Computed values

Formula & Symmetry & System & Functional & Result \\
\hline
Li₅SiSb₄ & C2/m, no. 12 & - & r2SCAN, for the best-conducting or the mean polarisation & lowest plasmon energy for the electric field along the most conductive direction or averaged over directions 14.63 eV \\
Ba₃Al₆Si₂O₁₆ & C2, no. 5 & - & r²SCAN & volume 15.0 Å3/atom \\
KMgBr3 & Cmcm & - & r2SCAN+rVV10 & shear modulus G 16 GPa; Young's modulus (Y) 40 GPa \\
MoPO₄ & Cmcm, no. 63 & - & r2SCAN+U & ρ_calc 4.46 g/cc; energy above the convex hull of competing phases -93 meV per atom \\
ZnGa2SnAs4 & I-42m & - & HSE06+D3 & magnetic moment 0.00 μB per atom \\
CaSiN₂ & I4̄2d, no. 122 & - & DD-r2SCANH & energy by which the lowest direct gap exceeds the band gap with the DD-r2SCANH functional 0.16 eV \\
In₇Ir₉S₂₄ & C2/m, no. 12 & - & r2SCAN+rVV10 & volume 20.4 Å3/atom \\
β-SeO₂ & - & - & DD-RSH-CAM with spin-orbit coupling & computed band gap Eg 6.62 eV \\
calcite-type GaBO₃ & - & temperature: 300 & r²SCAN & phonon thermal conductivity κph in the direction where it is highest, from the Boltzmann equation with r2SCAN at room temperature 17.50 W/(m·K); mean κ_lat at room temperature with no phonon–isotope scattering (r2SCAN phonon BTE) 17.45 W/(m·K); four-phonon scattering rate of heat-carrying phonons normalized to their total rate at room temperature (Boltzmann equation, r2SCAN functional) 2.9 %; thermal-conductivity-weighted median phonon mean free path at room temperature from r2SCAN BTE calculations 39.1 nm; r2SCAN phonon thermal conductivity in the a direction at room temperature from Boltzmann transport theory 16.92 W/(m·K); κph(300 K) parallel to b from the Peierls–Boltzmann equation at the r²SCAN level 16.92 W/(m·K) \\
Ti₃NiPd₂O & Fd3̄m, no. 227 & - & r²SCAN & magnetic moment 0.00 μB per atom \\
K6MgCl8 & P63/mmc & - & r²SCAN & clamped-ion permittivity ε∞ computed with the r2SCAN functional 2.20 \\
(110) ScHfAu₄ surface & P4/mmm, no. 123 & - & r²SCAN & specific surface energy 1.29 J m-2 \\